r²SCAN run on Al2As2InN (#8) finished: a = 12.69 Å, b lattice parameter = 3.744 Å, cell parameter along the c axis = 5.322 Å, density ρ = 4.761 g/cm³, ⟨dNN⟩ = 2.155 Å, angle β between the conventional lattice vectors a and c = 113.4 degrees
LDA run on BeCd2Se3 (P3m1) finished: mh* (harmonic average over directions) = 0.231 mₑ